Computed values

We ran r2SCAN+U on TlPbCuSiO4 (Pc, no. 7) and found that its calculated smallest direct gap is 2.09 eV.

We ran r2SCAN+rVV10 on La3RuN5 (P4/ncc, no. 130) and found that its magnetization M is 0.00 μB/atom.

When InZr3N4 (Pm-3m, no. 221) is calculated with r2SCAN, the E_f is -1.32 eV/atom.

When TiTa5Re4 (105) (P4/mmm, no. 123) is calculated with r2SCAN, the workfunction is 4.84 eV.

We ran HSE06 on Ca2Bi2O5 (P-1, no. 2) and found that its calculated band gap is 3.75 eV.

When ZnWN2 (R3m, no. 160) (temperature: 300) is calculated with r2SCAN (remark: without scattering by electrons), the κ_L along the highest-κ direction at 300 K (r2SCAN, BTE) is 25.41 W/(m·K), the isotopically pure average lattice thermal conductivity at 300 K (r2SCAN, BTE) is 21.72 W/(m·K), the lattice thermal conductivity along the a axis at 300 K from the Boltzmann transport equation with r2SCAN is 25.41 W/(m·K), the lattice thermal conductivity along the b axis at 300 K (BTE, r2SCAN) is 25.41 W/(m·K) and the κ_ph ∥ c (300 K, BTE, r2SCAN) is 11.66 W/(m·K).

When HgSn4 (P6/mmm, no. 191) is calculated with r2SCAN, the magnetization M is 0.00 μB/atom.

When KBaYWO6 (F-43m, no. 216) (temperature: 300) is calculated with Boltzmann equation in PET-MAD, on a structure that the potential relaxed and DFT didn't, the orientationally averaged κ_ph at T = 300 K from the BTE with MLIP force constants is 3.72 W/(m·K), the κ_ph at 300 K along the most thermally conductive direction, from the BTE using a machine learning potential (MLP) is 3.72 W/(m·K), the smallest principal value of the MLIP-based BTE lattice thermal conductivity tensor at 300 K is 3.72 W/(m·K), the MLIP-based Boltzmann-transport lattice thermal conductivity anisotropy (highest/lowest direction) at 300 K is 1.00, the directionally averaged lattice thermal conductivity κ_L of the isotopically pure crystal at 300 K from the phonon BTE with an ML potential is 3.73 W/(m·K) and the average fractional linewidth Γ/ω at T = 300 K from the phonon BTE with an ML potential is 2.81 %.

When MgGaF3 (R3m, no. 160) is calculated with r2SCAN+rVV10, the shear modulus is 39 GPa and the modulus of elasticity is 99 GPa.

We ran r2SCAN on Mg6Pd3Sn (P-3m1, no. 164) and found that its atomic volume is 20.0 A^3/atom.

We ran r2SCAN on HfTi4W3 (R-3m) and found that its D_calc is 11.27 g/cm3, its cohesive energy per atom is 6.09 eV/atom and its density of states at the Fermi level is 1.219 per eV per atom.

We ran PBEsol on TiW6Re3 (P4/mmm, no. 123) and found that its shear modulus is 154 GPa and its modulus of elasticity is 398 GPa.

We ran r2SCAN on ZnZrN2 (Pna21) and found that its E_f is -1.06 eV/atom.

When K5Na2Ca2Te3 (P-3m1, no. 164) is calculated with r2SCAN+rVV10, the shear modulus is 4 GPa and the modulus of elasticity is 10 GPa.

We ran r2SCAN on SrNiC2 (P41, no. 76) and found that its calculated band gap is 0.65 eV.

We ran Boltzmann equation in PET-MAD, on a structure that the potential relaxed and DFT didn't on Rb2AgAlSb2 (Ibam, no. 72) (temperature: 300) and found that its average fractional linewidth Γ/ω at T = 300 K from the phonon BTE with an ML potential is 11.30 %.